Calculated properties

When orthorhombic KBi₃O₄I₂ (Amm2, orthorhombic) is calculated with r²SCAN, the electron m* (∥ a) is 0.41 m_e, the effective electron mass in the b direction is 0.41 m_e and the electron effective mass along c is 3.2 m_e.
When tetragonal RhAgIn₂ (P4/mmm, tetragonal) is calculated with r²SCAN, the mean atomic volume is 18.2 Å3/atom.
When monoclinic NiSbP (P2₁/c, monoclinic) is calculated with r²SCAN, the DOS at the Fermi level (SOC included) is 0.37 per eV per atom.
When hexagonal SmPdZn (P6̄2m, hexagonal) is calculated with r²SCAN, the Bader volume averaged over Sm sites is 18.9 Å^3, the Bader volume averaged over Pd sites is 23.8 Å^3 and the Bader volume averaged over Zn sites is 17.9 Å^3.
We ran r²SCAN+U on AgCu6VMo5O24 (P1) and found that its saturation magnetization is 0.045 T.
When tetragonal MgFeRh₂ (P4/mmm, tetragonal) is calculated with r²SCAN, the iron 3d occupation number per atom is 6.4, the mean energy of the filled iron 3d states measured from the Fermi level is -3.56 eV, the rhodium 4d occupation number per atom is 8.6 and the mean energy of the filled rhodium 4d states measured from the Fermi level is -2.26 eV.
We ran r²SCAN on orthorhombic CaAgP (Pnma, orthorhombic) and found that its elastic stiffness constant C11 is 125 GPa, its elastic stiffness constant C12 is 39.7 GPa, its elastic stiffness constant C13 is 40.5 GPa, its elastic stiffness constant C22 is 141 GPa, its elastic stiffness constant C23 is 52.7 GPa and its elastic stiffness constant C33 is 127 GPa.
We ran r²SCAN+U+rVV10 shifted to the HSE06 gap on monoclinic KCdVCl₆ (Cc, monoclinic) and found that its long-wavelength refractive index is 1.74, its ε_inf is 3.03, its real refractive index (589 nm) is 1.78, its double refraction at long wavelengths is 0.028, its birefringence (λ = 589 nm) is 0.032 and its νd is 28.
We ran r²SCAN+rVV10 on triclinic C₃₈H₂₀F₁₂N₄O₄Pd₂ (P1̄, triclinic) and found that its ΔHf is -0.39 eV per atom.
When rhombohedral ZnTi₂(PO₄)₃ (R3̄c, rhombohedral) is calculated with r²SCAN+U, the hull distance is 17 meV atom⁻¹ and the theoretical density is 3.38 g/cm3.
When BaFe2Se4 (I4/m) is calculated with r²SCAN, the electron effective mass m* is 2.30 m_e.
When monoclinic SrLa₃NiCoO₈ (Pm, monoclinic) is calculated with r²SCAN+U, the electron m* (∥ a) is 1.8 m_e and the effective electron mass in the b direction is 2.7 m_e.
We ran r²SCAN on orthorhombic Sc₆Ag₅Zn (Immm, orthorhombic) and found that its bare conduction-electron plasma energy Ep is 4.50 eV, its minimum principal-axis bare plasma energy ħω_p,min is 4.38 eV, its energy of the lowest-lying plasmon is 11.37 eV, its quasi-static Q_LSPR (−ε1/ε2) at 633 nm is 0.23, its solar absorptance of an opaque sample is 43 % and its visible light transmittance of a 10 nm film is 48 %.
We ran r²SCAN+rVV10 on orthorhombic RaGa₂Se₄ (Cccm, orthorhombic) and found that its gallium 4s occupation number per atom is 1.0, its band center ε_4s − E_VBM of occupied Ga states is -6.50 eV, its gallium 4p occupation number per atom is 1.7, its selenium 4p occupation number per atom is 4.7 and its band center ε_4p − E_VBM of occupied Se states is -1.66 eV.
When cubic MoNi₄Pd (F4̄3m, cubic) is calculated with r²SCAN, the 400–700 nm absorption cross section per volume of a sphere in water in the small-particle limit is 10 μm²/μm³ and the 700–1350 nm absorption cross section per volume of a sphere in water in the small-particle limit is 2.4 μm²/μm³.
When Zr4Al2CN (P-3m1) is calculated with r²SCAN, the L* (CIELAB colour) is 75, the a* value is 0.00, the CIELAB b* is -2 and the chroma C* is 2.